Computed values

1. ZrNbV4 [F-43m, no. 216]: PBE atomic volume 15.9 Å³ per atom
2. Rb2LiNiF6 [C2/m]: r2SCAN+U atomic volume 15.6 Å³ per atom
3. Mg4Mn5(AsO4)6 [P21/c, no. 14]: r2SCAN+U atomic volume 12.6 Å³ per atom
4. InGaS2 [P-6m2, no. 187]: rev-vdW-DF2 atomic volume 24.3 Å³ per atom